Calculated properties

a-GaZnO (Ga:Zn = 2:1), Zn atom (bonded to 3 O; to 4 O without the defect; 2.69 Å from the defect) at an O vacancy (charge 0; the missing O was bonded to 2 Ga and 1 Zn; nearest metals Ga at 1.2 Å, Ga at 1.5 Å, Zn at 2.7 Å, Ga at 3.5 Å and Zn at 3.6 Å) | HSE06 on r²SCAN geometries (remark: such values missed their lab check; a learned potential made the glass; includes a lasting rearrangement of the glass) | C_Q (e²qQ/h) of ⁶⁷Zn: 50.2 MHz
the reaction Rh(EtCp)(CO)2* → Rh(CO)2* + (EtCp)* on Rh(111) precovered with 1.3 (EtCp) per nm², 1.57 nm² cell | harmonic transition-state theory on RPBE//rev-vdW-DF2 (remark: only an estimate, as no saddle converged; may be too fast, as any rise to the separated fragments isn't counted) | log10 of the forward rate coefficient in s⁻¹ at 200 °C: -4.4 | log10 of the forward rate coefficient in s⁻¹ at 300 °C: -1.5 | log10 of the forward rate coefficient in s⁻¹ at 400 °C: 0.6 | log10 of the reactive sticking probability at 300 °C, assuming no blocking by the layer: -11.9
O vacancy with added H near the amorphous Al2O3/amorphous SiO2 interface, 5.2 Å into the amorphous Al2O3 from interface 1 | DFT-r2SCAN (remark: one site in one model; includes a wider rearrangement of the stack; a lower structure may be missing; the passivant doesn't stay bonded at the defect; its depth differs with its charge; not checked against measurements) | energy gain on capture of a free H atom (positive if bound), Fermi level at the a-Al2O3 valence band maximum: 5.11 eV | E_bind of H (isolated-atom reference, positive = stable against loss of the atom), E_F at mid-gap of amorphous Al2O3: 2.93 eV
Si,Ce co-doped antipolar orthorhombic Pbca HfO2 with 3.12% Si and 3.12% Ce on the cation sites, stress-free, one quasi-random Hf30SiCeO64 cell | r²SCAN+rVV10 | average AIM (Bader) charge of Si: 3.27 e | average AIM (Bader) charge of Hf: 2.73 e | average AIM (Bader) charge of Ce: 2.41 e | average AIM (Bader) charge of O: -1.37 e
Ru (space group P6_3/mmc, #194), substitutional Ti-P pair (both on Ru sites), 96-site supercell, 2.78 Å apart, on lattice sites 2.71 Å apart, sharing 4 host neighbours | RPBE on rescaled r²SCAN geometries (remark: the same calculation in r2SCAN missed its lab check on indium's pairs in Cu and Ag; the interaction reaches far, so further shells and periodic images may matter) | pair binding energy (positive when binding is favorable): 0.098 eV
CH3/Si(111) (1 ML, atop), F atom (bonded to C of the surface) of reacted F2 (split into CH3F (with CH3 from the slab, with no bond to the surface) and F (on Si)), coverage 0.87 per nm² | r²SCAN ΔSCF on r²SCAN+rVV10 geometries (remark: not checked against measurements; other products may be lower) | F 1s core-level shift (CLS) from F bonded to F in the free F2 molecule: -5.57 eV | fluorine 1s binding energy shift excluding final-state relaxation (measured from F bonded to one neighbouring F in F2 vapour): -3.75 eV | final-state relaxation contribution to the F 1s chemical shift referenced to F bonded to F in the free F2 molecule: -1.82 eV
amorphous In-Ga-Zn oxide (In:Ga:Zn = 10:1:1), O atom (bonded to 2 In, 1 Ga and 1 Zn; 3.17 Å from the defect) at interstitial H (charge +1; as a hydroxyl; nearest metals Zn at 2.5 Å, In at 2.8 Å, In at 2.9 Å, In at 3.0 Å and In at 3.0 Å) | DFT-r2SCAN (remark: such values missed their lab check; a learned potential made the glass; the structure isn't a minimum in HSE06; includes a lasting rearrangement of the glass) | C_Q(¹⁷O): 2.73 MHz | asymmetry η_Q of the quadrupole coupling tensor: 0.67
cleavage of the Ge–O bond by H3PO4 in water for the Ge(OH)3-OGe(OH)3 cluster model of GeO2, 4 further explicit waters, etchant at 1 mol/L, associative path | LC-ωPBE-D3(BJ)/SMD//B3LYP-D4 (remark: this method missed its lab check) | relative free energy of the product complex (PC) at 25 °C, with the sum of the isolated reactants set to zero: 16.3 kJ/mol